In the lab, GaN (hexagonal) shows a band gap of 3.51 eV (direct, extrapolated to 0 K). GW (G0W0 from PBE) gives hexagonal GaN in P6$_{3}$/mmc a calculated band gap of 2.4 eV.
PET-OMat-S (machine-learned potential) predicts that trigonal GeSiCSn in P3m1 (uniaxial [11$\bar{2}$0] strain of -0.8%) has a cell volume per atom of 19 Å3/atom.
SevenNet-0 (machine-learned potential) gives monoclinic Ta$_{3}$LaO$_{9}$ in C2/m (uniaxial [001] strain of +1.6%) an E$_{strained}$ − E$_{unstrained}$ of 1.869 meV/atom and a uniaxial tensile stress (negative in compression) of 2.640 GPa.
GGA-PBEsol predicts that rhombohedral NbTaCN in R3m (+1% (10$\bar{1}$0) biaxial strain) has a c-axis lattice parameter of 15.53 Å, a ρ$_{calc}$ of 11.34 g/cm3, a mean nearest-neighbour (NN) spacing of 2.179 Å, a shortest Nb–neighbor distance in the first coordination shell of 2.166 Å, a maximum first-shell bond length around niobium of 2.315 Å and a strain along the (10$\bar{1}$0) plane normal of -0.666 %.